formula & symmetry & system & method & remark & result \\
\hline
gallium(III) nitride & P6_3mc & deformation-type intrinsic stacking fault (I2) on (0001), with 10×10²⁰ free electrons per cm³ & LDA on r²SCAN geometries & not checked against measurements & planar fault energy 24.3 mJ/m² \\
gas-phase dissociative ionization e⁻ + NiCl2(thf) → NiCl(thf)⁺ + Cl + 2 e⁻ & - & thf: tetrahydrofuran & ωB97M-V//ωB97X-D3(BJ) & not checked against measurements & thermodynamic threshold (T = 0 K) 10.80 eV \\
ferroelectric Pca2_1 Hf0.5Zr0.5O2(001) film sandwiched between Ti-terminated TiN(111) electrodes under short-circuit conditions & - & 8 cation planes thick, ordered alloy, at +2% biaxial strain, rock-salt TiN strained to fit the film, abrupt single-domain model, polarization counted from cubic fluorite & PBEsol on r²SCAN+rVV10 geometries & the same calculation in HSE06 missed its lab check; a band edge is near the Fermi level in r2SCAN+rVV10, so carriers may spill into the film & electron injection barrier at the electrode from which the polarization points away 0.64 eV; electron Schottky barrier height with polarization pointing toward the interface 0.26 eV; hole SBH at the interface on the tail side of the polarization vector 3.40 eV; hole SBH at the interface on the head side of the polarization vector 3.78 eV \\
aqueous cleavage of the Si-O bond of Si(C3H7)(OH)2-OSiH3 (a cluster model of a low-k film or a silane's monolayer) by F⁻ & - & 3 further explicit waters, etchant at 1 mol/L, associative path & ωB97M-V/C-PCM//B3LYP-D4 & this method missed its lab check; the change with temperature is unreliable & lg(k/s⁻¹) per bond from Eyring theory at 80 °C and c(etchant) = 1 mol/L 1.7 \\